| crystal | space group | case | theory | result |
|---|---|---|---|---|
| CaPbTi2O5S | Amm2 | - | r2SCAN | volume per atom 15 Å^3/atom |
| potassium copper lanthanum chloride (K$_{2}$CuLaCl$_{6}$) | Fm-3m, cubic | at a pressure of 2 GPa | PBEsol | calculated E$_{g}$^dir 2.569 eV |
| Cd$_{2}$SSe | P4/mmm, tetragonal | - | SevenNet-0 (machine-learned potential) | lowest optical-branch frequency at the BZ center (negative for an imaginary mode) 29.51 cm⁻¹ |
| titanium tantalum oxide (TiTaO$_{4}$) | Pmn2$_{1}$, orthorhombic | biaxially strained by +1% in the (100) plane | PBE | cell parameter a 2.987 Å; unit-cell parameter b 9.674 Å; c-axis length 4.818 Å; calculated density 6.984 g cm⁻³; average nearest-neighbor distance ⟨d$_{NN}$⟩ 1.982 Å; smallest first-neighbour distance of oxygen 1.945 Å |